First-principles data

With MACE-MPA-0 (machine-learned potential), we obtain for a (101) slab of manganese mononitride (MnN) (I4/m, #87) (film 8.3 angstroms in thickness) a γ_surf of 0.86 J m⁻².
Calculations on AlGaSiO5 (Cmc21, #36) with HSE06 hybrid DFT yield an electron effective mass of 0.41 m_0.